Simulation summary

* ZrPtSi (F-43m), Sb substituting for Si, 1 in 8: rev-vdW-DF2 calculated widest gap near the Fermi level 1.411 eV, calculated gap between filled and empty levels 0.000 eV
* K6Au2Si3Ge5 (Pm): WC (remark: doubtful: it includes the strain energy of another functional's geometry) energy of mixing from K3AuGe4 and K3AuSi4 in the Pmmn structure 6.292 meV/atom